DFT results

Q: What does DFT-PBE give for Si-III?
A: The lowest optical phonon at the zone centre (negative if imaginary) is 155.1 cm⁻¹.

Q: What does PET-MAD-S 1.6 (machine-learned potential) give for Sn2CGe in Cm, no. 8?
A: The lowest optical phonon at the zone centre (negative if imaginary) is 51.65 cm⁻¹.

Q: What does PET-OMat-S (machine-learned potential) give for AgIr2Ta in Fm-3m, no. 225?
A: The lowest optical phonon at the zone centre (negative if imaginary) is 129.1 cm⁻¹.

Q: What does DFT-r2SCAN give for Si3As4 in P31c, no. 159?
A: The lowest optical phonon at the zone centre (negative if imaginary) is 59.01 cm⁻¹.